Formula & Symmetry & System & Theory & Remark & Result \\
\hline
Ba₃Sb₂O₈ & R3̄m & ε_biax = -2.4% in the (0001) plane & HSE & - & computed band gap 4.81 eV \\
Be₃CdZn₂Te₆ & P3m1 & - & GW (G0W0@HSE06) & - & computed smallest direct gap 2.678 eV \\
YCoAl₅ & P4/mmm & uniaxial [100] strain of +3% & HSE & without LO-TO splitting & top optical phonon 400 cm-1 \\
ZrSi₂CGe₂ & Imm2 & biaxially strained by +3% in the (100) plane, cell otherwise fixed & GGA-PBEsol & - & density of states within about 0.2 eV of the Fermi level 0.320 states/eV per atom; mean in-plane stress, positive in tension 6.871 GPa \\
BaInP & P3m1 & - & GGA-PBEsol & - & bulk modulus 38 GPa \\
PdSe₂Br₂Cl₄ & P1̄ & - & DFT-LDA & - & hole mass (harmonic mean over directions) 1.528 m_e \\
ScMnPb & P6₃/mmc & - & vdW-DF & - & computed band gap 0.00 eV \\
ordered Sn₀.₂₅Si₀.₇₅ & P4̄m2 & uniaxial [100] strain of +1.5% & WC & doubtful: the gap is so narrow that the bands may be crossed or inverted & computed band gap 0.14 eV \\
Lu₂ZrN₂ & R3̄m & - & r2SCAN+D3(BJ) & - & density 9.988 g/cm³; mean distance to the nearest neighbour 2.304 Å; lattice constant a 3.315 Å; lattice constant c 24.58 Å; mean distance from the Lu site to its 3 nearest neighbours 2.301 Å \\
Mg₃La₂Ag & Pmm2 & - & r²SCAN & - & volume 27.1 Å³/atom \\
AgAuZnGeTe₄ & I4̄ & - & DFT-LDA & - & volume 28.4 Å³/atom \\
Pb₂CdSnTe₄ & P4mm & - & DFT-LDA & - & energy of formation -0.30 eV/atom \\
LaRuCo₂ & C2/m & - & r²SCAN & - & volume 19.0 Å³/atom \\
PtCo₃Si₄ & R3 & - & PBEsol+DMFT & - & computed band gap 0.00 eV \\
ZrSi₃C₄ & R3m & using the TiSi₃C₄ cell parameters & r²SCAN & - & mean distance to the nearest neighbour 1.876 Å; mean distance from the Zr site to its 4 nearest neighbours 2.086 Å \\
Ni3In2Au & P6/mmm & - & GGA-PBEsol & - & lowest optical phonon at the zone centre (negative if imaginary) 28.93 cm⁻¹; resistivity from phonons at 300 K (in the basal plane) 19.41 μΩ cm; resistivity from phonons at 300 K (along c) 12.75 μΩ cm; electron-phonon coupling constant λ 0.404; electrons' mean free path at 300 K 6.609 nm \\